Compound	System	Functional	Remark	Result
HfO2 (amorphous, surface OH: 6.7 nm⁻²)	those unreacted O-H bonds that were held in place (5 per cell) around the step O-H* + SiMe3(NMe2) → O-SiMe3* + HNMe2, 1.2 nm² cell	finite-field PBEsol	not checked against measurements; one small patch, and a learned potential made the glass; the product may have lower forms; each bond is taken as a local mode	total infrared stretching intensity after the reaction step, polarised perpendicular to the surface 375 km/mol
bare zinc-blende ZnS(110)	etch step *Zn + *SH + HBr(g) → *Zn-Br + H2S(g) (HBr turning SH into H2S; once the site has reacted with 1 HBr), 1.22 nm² cell	r2SCAN+rVV10	the saddle may be that of another motion	zero-point energy correction to the activation barrier, relative to the adsorbed state 0.05 eV; ZPVE correction to the saddle-point energy relative to isolated reactants 0.06 eV
ScF3(100) surface at its five-coordinated site	ligand transfer F* + BCl3 → Cl* + BFCl2, which hands Cl to a top Sc atom (originally bonded to 5 F; already with 2 Cl in place of as many F), 1.62 nm² cell	r2SCAN+rVV10	not checked against measurements; other bonds change too	energy of reaction between the separated reactants and the separated products -0.69 eV; reaction energy with products still adsorbed, relative to the separated reactants -2.01 eV; product desorption energy 1.32 eV
gas-phase insertion Ru(CH3)Cp(CO)2 + SiCl2 → Ru(SiCl2CH3)Cp(CO)2	-	r2SCAN-D4//ωB97X-D3(BJ)	the same calculation in ωB97M-V missed its lab check on transition metals' reaction enthalpies	298 K reaction enthalpy -315.8 kJ/mol
Si3H8(ads) → SiH3SiH2(ads) + SiH3(ads) on Si-terminated MoSi2(112) (tetragonal phase) precovered with 1.8×10¹⁴ C6H6 per cm²	1.65 nm² cell	rev-vdW-DF2	not checked against measurements; an adsorbed state may be short-lived	reaction energy E_rxn, non-interacting separate adsorbates -0.84 eV
the aqueous oxidation of the Ge-H bond of Ge(GeH3)F2-H (a cluster model of germanium) by peracetic acid	3 further explicit waters, etchant at 1 mol/L, multistep oxidation	B3LYP-D4/C-PCM	this method missed its lab check; ωB97M-V's barriers for Ge and SiGe are far above those from measured etch rates	ΔG at 25 °C from the lower to the upper of the two points defining the ωB97M-V barrier 101.2 kJ/mol
SiH4* decomposition to SiH3* and H* on the (110) face of molybdenum carrying 1.7 acetylacetonate groups per square nanometer	1.75 nm² cell, acac: acetylacetonate	optB88-vdW//rev-vdW-DF2	the same calculation in rev-vdW-DF2 missed its lab check on clean surfaces' barriers; the search may have missed a lower arrangement of the layer; no saddle, as the path falls straight to the products; the top lies below the separated reactants or products	energy of the highest point on the proposed path relative to the gas-phase reactant -2.13 eV
α-SiO2 (cristobalite) (101) functionalized with 4.9 NH2 groups per nm²	etch step (*O)2SiF2 + HF(g) + H2O(g) → (*O)SiF3 + *OH + H2O(g) (HF breaking the Si-O back bond, with H2O as the proton's relay; once the site has reacted with 1 HF), 1.63 nm² cell	rev-vdW-DF2//r2SCAN+rVV10	not checked against measurements; a better way to the gas may need less; the surface is metastable, as it has a lower form	desorption energy of the gas-phase product 0.60 eV